Q: What does r2SCAN give for interfacial Al at coincident Ir(111)/TiN(001) (Ir replaced by a solute atom 0.9 Å from the interface, coverage one solute per 1.02 nm², 16 and 11 surface cells matched, relative rotation 4.3°, TiN strained 3.6% and 0.3%) (remark: not checked against measurements; an idealized interface, with no sites tried inside the TiN)?
A: The ΔE_seg (bulk Ir substitutional reference, negative = exothermic segregation) is -0.17 eV.

Task: estimate the RPBE result for Mo at the coincidence interface of Ir(111) with β-Si3N4(0001) (one solute atom per 1.60 nm², matched at 25:3 surface cells, rotated by 30°, Si3N4 strained by 3.2% and 3.2%) (remark: not checked against measurements; an idealized interface, with no sites tried inside the Si3N4).
Answer: impurity segregation energy from substitutional solution in bulk iridium, energetically most favourable site (negative if bound) -0.29 eV

Task: estimate the r2SCAN result for Pd at the Ir/SiO2 coincidence phase boundary, (111) plane of Ir against the O-terminated (0001) plane of α-quartz SiO2 (on the most loosely packed Ir site, 0.83 nm²/solute, 13:4 matched surface cells, rotated 13.9°, SiO2 strained by -0.4%/-0.4%) (remark: not checked against measurements; an idealized interface, with no sites tried inside the SiO2; the partner has distorted).
Answer: ΔE_seg (bulk Ir substitutional reference, negative = exothermic segregation) -0.92 eV

Q: What does RPBE give for Pd in fcc Ir at the Σ = 11 symmetric tilt boundary, GB plane (113), rotation axis [1-10] (solute concentration at the boundary of 1 atom/0.86 nm²) (remark: the same calculation in r2SCAN missed its lab check)?
A: The impurity segregation energy from substitutional solution in bulk iridium, energetically most favourable site (negative if bound) is -0.23 eV.

Q: What does r2SCAN give for P segregant at the N-terminated Ir(111)/WC-type TaN(0001) coincidence interface (1.02 nm² of interface per solute atom, surface cell ratio 16:13, relative rotation 13.9°, residual TaN strain 2.7% / 2.7%) (remark: not checked against measurements; an idealized interface, with no sites tried inside the TaN)?
A: The impurity segregation energy from substitutional solution in bulk iridium, energetically most favourable site (negative if bound) is -2.62 eV.

Q: What does r2SCAN give for P at the Ir(111)/α-Al2O3(0001) coincidence interface with Al-terminated α-Al2O3 (preferred interstitial site, one solute in every 0.77 nm², 3:1 surface cells coincident, 30° twist, Al2O3 lattice strained by -1.1% and -1.1%) (remark: not checked against measurements; an idealized interface, with no sites tried inside the Al2O3; the cell's two interfaces act on each other across the thin layer)?
A: The ΔE_seg (bulk Ir substitutional reference, negative = exothermic segregation) is -1.15 eV.

Task: estimate the r2SCAN result for Si impurity at the coincidence interface of (111)-oriented Ir and (0001)-oriented Ti (Ir site, d = 1.2 Å from interface, 1.02 nm²/solute atom, surface cells 16:13, twist θ = 13.9°, ε(Ti) = 2.7% and 2.7%) (remark: not checked against measurements; an idealized interface, with no sites tried inside the Ti; the interface's composition is only metastable; a lower structure may exist).
Answer: ΔE_seg (bulk Ir substitutional reference, negative = exothermic segregation) -0.18 eV